compound	space group	case	theory	remark	result
Ta5W3	P4/mmm	(110) surface plane, 6.8 Å film	r²SCAN	doubtful	density of states within about 0.2 eV of the Fermi level 0.822 states/eV per atom
NaSr2TlCl6	R3	-	HSE06	-	theoretical widest gap near the Fermi level 5.429 eV; theoretical gap between filled and empty levels 5.429 eV
Sc5Sb4Te	I4/m	(001) surface plane, 5.8 Å film	HSE06	-	theoretical band gap 0.00 eV
SrMoF6	I4/m	(110) surface plane, 13.0 Å film	r²SCAN	-	ionization energy 5.26 eV
Pb3O4	P2_1/c	-	rev-vdW-DF2	-	electron effective mass 1.19 electron masses
Y4AgIn	P4/mmm	(110) surface plane, 5.0 Å film	LDA	-	work function 2.80 eV
FePt4Ni3	I4/mmm	(100) surface plane, 9.5 Å film	r²SCAN	-	surface energy 2.30 J/m²
Ca3Ag2Zn	Cmmm	(100) surface plane, 7.7 Å film	GGA-PBEsol	-	work function 2.93 eV
Ag4Cu3	I4mm	neutral Ag vacancy (next to 8 Ag and 5 Cu), 35-atom cell, Ag-rich	GGA-PBEsol	-	formation energy 1.13 eV
Ca4IrO6	R-3c	Ga-on-Ir substitution, 1 in 4	r²SCAN	-	net spin moment of the cell 4 μB; largest spin moment on one atom 0.716 μB
Ti2Cr2C3	C2/m	-	GGA-PBEsol	without LO-TO splitting	highest zone-center phonon 772 cm⁻¹
ordered Mg1.5Zn0.5Au	P4/mmm	-	r²SCAN	-	volume 17.5 Å³ per atom
MgAg6Al	P4/mmm	neutral Ag-on-Al antisite defect, 32-atom cell	GGA-PBEsol	-	density of states within about 0.4 eV of the Fermi level 0.285 states/eV per atom
ScAsTe	Pnma	-	r²SCAN	doubtful: the gap is so narrow that the bands may be inverted	electron effective mass 0.19 electron masses
Mg2Sn5	P4/mbm	Pb-on-Sn substitution (site 1 of 2), 10% Pb	optB88-vdW	doubtful	density of states within about 0.4 eV of the Fermi level 0.463 states/eV per atom
GeSi3C3Sn	P3m1	neutral H interstitial, 48-atom cell, from the pure elements	GGA-PBEsol	doubtful: the cells may differ in a second way, such as a distortion that only some of them made, so their differences needn't come from the stated change	formation energy -1.64 eV
Ga3N2P	P3m1	-	r²SCAN	-	density of states within about 0.2 eV of the Fermi level 0.057 states/eV per atom
Bi2STeI2	Pm	2D form, 1 layer	HISS+SOC	-	theoretical band gap 1.19 eV
K5F4Cl	R-3m	Ba-on-K substitution (site 2 of 3), 1 in 15	HSE06	doubtful: the run may have ended in a false, metastable or unconverged electronic or spin state	theoretical widest gap near the Fermi level 5.942 eV
Y3Sc2InN6	C2/m	(100) surface plane, 15.0 Å film	PET-OMat-S (machine-learned potential)	-	surface energy 2.27 J/m²
Co3GaAl2	P4/mmm	(110) surface, 4.0 Å film	TASK	-	density of states within about 0.2 eV of the Fermi level 0.907 states/eV per atom; spin polarisation near the Fermi level -62.97 %; largest spin moment on one atom 1.550 μB
Zr3Ti2Zn	P4/mmm	(110) surface plane, 6.4 Å film	r²SCAN	-	work function 3.91 eV
Rh2ZnIn2	P4/mbm	neutral Zn-on-In antisite defect, 30-atom cell, from the pure elements	mBEEF	doubtful: it includes the strain energy of another functional's geometry	formation energy 0.31 eV
TiMo6	Fmmm	(010) surface, 11.1 Å film	N12	-	density of states within about 0.2 eV of the Fermi level 0.902 states/eV per atom